At the MACE-MPA-0 (machine-learned potential) level, anti-Ruddlesden-Popper Sr<sub>4</sub>Sb<sub>2</sub>O shows a shear modulus (Hill average) of 26.60 GPa, a Young's modulus (Hill average) of 65.65 GPa, an elastic constant C11 of 81.11 GPa, an elastic constant C12 of 19.92 GPa, an elastic constant C13 of 22.48 GPa and an elastic constant C33 of 78.50 GPa.
At the PET-OMat-S (machine-learned potential) level, PtNa<sub>2</sub>As<sub>2</sub> (Cmcm, No. 63) shows a highest zone-centre vibration of the computed cell of 244.8 cm⁻¹.
According to r²SCAN, Cd3HgSTe3 (R3m) has a mean electron effective mass of 0.08 electron masses.
At the GGA-PBE level, the (10-10) surface of WN (P63mc) (5.1 Å film) (remark: doubtful) shows a density of states within about 0.4 eV of the Fermi level of 0.798 states/eV per atom.
Measurements on HfN (Fm-3m) find a work function of 3.7 eV. At the GGA-PBE level, B1 hafnium nitride (001) (15.9 Å thick film) shows a work function of 2.3 eV.
At the HSE level, the point defect P<sub>Si</sub> (site 4 of 6) in SiGe (P3m1, No. 156) (on 1 of 18 sublattice sites) (remark: doubtful: the step to a band edge, which was taken from another method's bands, may not hold here) shows a calculated gap between filled and empty levels of 0.000 eV.
At the SevenNet-0 (machine-learned potential) level, Zn<sub>4</sub>Mg<sub>3</sub>LiCa<sub>2</sub>Ba<sub>2</sub> (Pm, No. 6) shows a formation energy of -0.2 eV per atom.
At the GGA-PBE level, NbTiC<sub>2</sub> (10-10) (R-3m, No. 166) (5.4 Å thick film) (remark: doubtful: it includes the strain energy of another functional's geometry) shows a surface energy of 3.6 J/m².
According to GGA-PBE, the neutral point defect Sr<sub>i</sub> in Mg<sub>2</sub>SrN<sub>2</sub> (P-3m1, No. 164) (30-atom host supercell) (remark: doubtful: the moment doesn't fit the electron count, so bands are partly filled on this k-mesh) has a net spin moment of the cell of 0.939 μB and a largest spin moment on one atom of 0.037 μB.
At the DFT-LDA level, a two-dimensional crystal of MoWSe<sub>2</sub>Te<sub>2</sub> (Pmn2<sub>1</sub>, No. 31) (2 layers thick) (remark: doubtful) shows a work function of 4.6 eV.
At the rev-vdW-DF2 level, HfWSe<sub>2</sub>Te<sub>2</sub> (P-6m2, No. 187) shows a density of states within about 0.4 eV of the Fermi level of 0.412 states/eV per atom.
At the r²SCAN level, InSn (010) (C2/m, No. 12) (6.7 Å thick film) shows a work function of 4.1 eV.
In experiments on SrF2 (Fm-3m), the ionisation energy is 10.96 eV (printed as work function, Fermi energy plus half the gap). According to GGA-PBEsol, the (111) surface of cubic SrF2 (Fm-3m) (10.1 Å film) has an ionization potential of 7.7 eV.
According to MACE-MPA-0 (machine-learned potential), Ga<sub>3</sub>AlIn<sub>4</sub>O<sub>12</sub> (R3, No. 146) has an elastic Debye temperature of 506.3 K.
According to GGA-PBEsol, LiNO2 (Imm2) has a static dielectric constant of 12.
At the GGA-PBE level, ε-SnAg<sub>3</sub> (100) (7.2 Å thick film) shows a work function of 4.4 eV.
At the r²SCAN level, the (010) surface of In2AlP3 (Cc) (10.5 Å film) shows a surface energy of 0.7 J/m².
According to PET-OMat-S (machine-learned potential), the neutral point defect N<sub>Al</sub> in AlGaN<sub>2</sub> (P3m1, No. 156) (36-atom supercell, referenced to the pure elements) has a formation energy of 8.8 eV.
At the r²SCAN level, hexagonal close-packed ruthenium (0001) (8.6 Å thick film) shows a density of states within about 0.2 eV of the Fermi level of 1.228 states/eV per atom.
At the GGA-PBE level, ZrHfC<sub>2</sub> (10-10) (R-3m, No. 166) (5.7 Å thick film) shows a mean distance to the nearest neighbour of 2.141 Å, a distance between the film's outermost nuclei of 4.385 Å and a shortest distance between two atoms of 2.126 Å.
According to MACE-MPA-0 (machine-learned potential), the point defect Ge<sub>Si</sub> in AlCoMnSi (F-43m, No. 216) (on 1 of 8 sublattice sites) has a substitution energy of 0.9 eV.
At the SevenNet-l3i5 (machine-learned potential) level, HZO (P2<sub>1</sub>/m, No. 11) shows a formation energy of -3.4 eV per atom.
At the PW91 level, scandium(III) selenide (010) (Pnma, No. 62) (3.8 Å thick film) shows an electron affinity of 4.1 eV.
According to optB88-vdW, SnPbSSe (R3m, No. 160) (remark: doubtful: it includes the strain energy of another functional's geometry) has a formation energy of -0.6 eV per atom.